Calculated properties

According to HSE06, orthorhombic MgAlH5 (C222_1) has a calculated least direct gap of 4.62 eV.